1. KLiSnN2 (P-4m2), -0.5% (100) biaxial strain: DFT (PBEsol) volume per atom 17 Å³/atom